Calculated properties

1. LiGeSe2 (space group C2/m): r²SCAN density 3.94 g/cm^3, energy relative to competing phases 38 meV atom⁻¹, energy of cohesion 3.33 eV/atom [measured: LiGeSe2 (triclinic): density = 4.255 g/cm³ (X-ray density)]
2. Ca6Ni16Si7 (space group R3m): r²SCAN density 5.51 g/cm^3, energy relative to competing phases 64 meV atom⁻¹, energy of cohesion 4.58 eV/atom, density of states at the Fermi energy 0.39 per eV per atom
3. Pd<sub>3</sub>Rb<sub>2</sub>Se<sub>4</sub> (space group Fmmm, #69): r²SCAN density 5.41 g/cm^3, energy relative to competing phases -66 meV atom⁻¹, energy of cohesion 3.49 eV/atom
4. TaHf<sub>4</sub>Sc<sub>2</sub>N<sub>8</sub> (space group I4/mmm, #139): r²SCAN density 10.14 g/cm^3, energy relative to competing phases 48 meV atom⁻¹, energy of cohesion 7.20 eV/atom, density of states at the Fermi energy 0.19 per eV per atom
5. Hf3W3N (space group Fd-3m): r²SCAN density 15.78 g/cm^3, energy relative to competing phases 70 meV atom⁻¹, energy of cohesion 7.44 eV/atom, density of states at the Fermi energy 0.74 per eV per atom
6. TcTe<sub>7</sub>S<sub>4</sub>O<sub>27</sub>Cl (space group P1, #1): r2SCAN+rVV10 density 4.38 g/cm^3, energy relative to competing phases 53 meV atom⁻¹, energy of cohesion 4.10 eV/atom
7. VNbO<sub>5</sub> (space group Pnma, #62): r²SCAN density 3.22 g/cm^3, energy relative to competing phases -41 meV atom⁻¹, energy of cohesion 6.31 eV/atom
8. MoZr<sub>6</sub>GdO<sub>16</sub> (space group C2, #5): r²SCAN density 6.35 g/cm^3, energy relative to competing phases 47 meV atom⁻¹, energy of cohesion 7.18 eV/atom
9. Ta<sub>7</sub>Na<sub>3</sub>O<sub>19</sub> (space group P6<sub>3</sub>/m, #176), spin-paired calculation: r²SCAN density 7.88 g/cm^3, energy of cohesion 6.78 eV/atom
10. Li<sub>3</sub>CsI<sub>4</sub> (space group Cmcm, #63): r²SCAN density 3.89 g/cm^3, energy relative to competing phases 53 meV atom⁻¹, energy of cohesion 2.74 eV/atom
11. InNbO3 (space group R3m): r2SCAN+rVV10 density 6.29 g/cm^3, energy relative to competing phases 175 meV atom⁻¹, energy of cohesion 5.81 eV/atom
12. Hg3Cd8MoS12 (space group P1): r2SCAN+rVV10 density 5.52 g/cm^3, energy relative to competing phases 167 meV atom⁻¹, energy of cohesion 2.85 eV/atom, density of states at the Fermi energy 0.05 per eV per atom
13. SrAl2C2 (space group Pnma): r²SCAN density 4.05 g/cm^3, energy relative to competing phases 87 meV atom⁻¹, energy of cohesion 4.98 eV/atom
14. NiCaO<sub>3</sub> (space group R-3, #148): r2SCAN+U+rVV10 density 4.40 g/cm^3
15. In<sub>3</sub>CdGeN<sub>5</sub> (space group C222<sub>1</sub>, #20): r²SCAN density 6.84 g/cm^3, energy relative to competing phases 26 meV atom⁻¹, energy of cohesion 3.69 eV/atom
16. AlPa2TaN6 (space group P21/c): r²SCAN density 10.58 g/cm^3, energy relative to competing phases 81 meV atom⁻¹, energy of cohesion 6.91 eV/atom